With PBEsol on HSE06 geometries, we obtain for a Mn$_{\mathrm{Al}}$ center in AlN (charge +1, spin 3/2, about Cs symmetry, nucleus: Al with 4 N at 1.87 to 1.95 Å, 3.08 Å from the atom with the most spin) (remark: the isotropic part lacks core polarization) an isotropic ²⁷Al hyperfine coupling a of 5.62 MHz and an axial ²⁷Al hyperfine coupling b (A∥ = a + 2b) of 0.88 MHz.